With r²SCAN+rVV10, we obtain for Ga6InSb29 (P3m1, trigonal) a calculated density of 6.33 g/cc, an energy above the lowest-energy combination of other phases of 44 meV/atom, an atomisation energy per atom of 2.87 eV per atom and a density of states at the Fermi energy of 0.21 per eV per atom.
With r²SCAN+U, we obtain for FeLa2NaO6 (P21/c, monoclinic) a calculated density of 6.00 g/cc and an energy above the lowest-energy combination of other phases of 6 meV/atom.